| Compound | Symmetry | System | Method | Result |
|---|---|---|---|---|
| Cd4ZnTe5 | R3m | - | DFT-PBEsol | atomic volume 32.9 A^3/atom |
| ZrSe | P6<sub>3</sub>mc, hexagonal | - | SevenNet-0 (machine-learned potential) | atomic volume 24.3 A^3/atom |
| hexagonal diyttrium dioxide sulfide | P-3m1, trigonal | - | MACE-MPA-0 (machine-learned potential) | ΔE<sub>f</sub> -3.29 eV/atom |
| In<sub>4</sub>BNP<sub>4</sub> | Cm, monoclinic | - | PET-OMAD-S (machine-learned potential) | atomic volume 19.9 A^3/atom |
| CrYF<sub>6</sub> | R-3, rhombohedral | -1.5% biaxial strain in the (0001) plane | DFT-PBEsol | largest local spin magnetic moment μ<sub>spin</sub> 2.491 μ_B; energy relative to the unstrained structure 0.012 meV per atom; mean biaxial stress (tension positive) -0.090 GPa |
| Mo<sub>2</sub>Ti<sub>3</sub> | R-3m, rhombohedral | +2% biaxial strain in the (0001) plane, other dimensions held | LDA (VWN) | theoretical bandgap energy 0.00 eV |
| HgMgSe<sub>2</sub> | P4/mmm, tetragonal | - | M06-SX | theoretical bandgap energy 0.00 eV |
| TiTa<sub>2</sub>N<sub>3</sub> | P-62c, hexagonal | - | DFT-r2SCAN | ρ<sub>ph</sub>(300 K) in the ab plane 30.96 μΩ·cm; phonon-limited electrical resistivity ρ<sub>c</sub> at 300 K 20.14 μΩ·cm; dimensionless electron–phonon coupling λ<sub>el</sub>-ph 0.361; mean free path of electrons at 300 K 8.247 nm |